r2SCAN meta-GGA run on α-Al2O3 in #167, Si_Al-N_O complex, charge -2, C1 symmetry, atom: the defect's N, with 1 Si and 3 Al as neighbours finished: on-site force constant (stiffest axis, with all other atoms held) = 38.7 eV/Å², on-site force constant (middle axis, with all other atoms held) = 27.5 eV/Å², on-site force constant (softest axis, with all other atoms held) = 16.5 eV/Å²